With r²SCAN + T-matrix and Boltzmann transport, we obtain for a substitutional Nb impurity at the C site in 3C-SiC in F-43m, no. 216 (1E20 defects/cm3 of charge +1, Nb relaxes away from the ideal site, no phonon scattering by carriers, single-mode RTA, 300 K) (remark: this method missed its lab check on dopants that give free carriers; the defect's scattering is probably a little low; may not be converged in the phonon mesh) a phonon frequency (below which 50% of the heat is carried) of 1.9 THz and a phonon mean free path (below which 50% of the heat is carried) of 3400 nm.